Simulation summary

The etch step (*N)2SnF2 + HF(g) + H2O(g) → (*N)SnF3···*NH + H2O(g) (HF adding across the Sn-N back bond, with H2O as the proton's relay; once the site has reacted with 1 HF; Sn in place of the reacting Si atom; the site also has a dative bond to *NH2) on β-Si3N4(0001) with 6.0 NH2 and 6.0 NH per nm² (1.50 nm² cell) was studied in RPBE//r²SCAN+rVV10 (remark: not checked against measurements; a proton is already shared or passed in the adsorbed state), where its co-adsorption energy of both molecules before reaction (negative if bound) equals -0.63 eV.
The etch step (*O)SiF3 + HCl(g) + H2O(g) → *OH + H2O(g) + SiClF3(g) (HCl breaking the last Si-O back bond, with H2O as the proton's relay; once the site has reacted with 2 HF) on low-cristobalite SiO2(101) carrying 4.9 single silanol (≡Si–OH) sites per nm² (1.63 nm² slab model) was studied in rev-vdW-DF2//r²SCAN+rVV10 (remark: not checked against measurements; a proton is already shared or passed in the adsorbed state), where its co-adsorption energy of both molecules before reaction (negative if bound) equals -1.12 eV.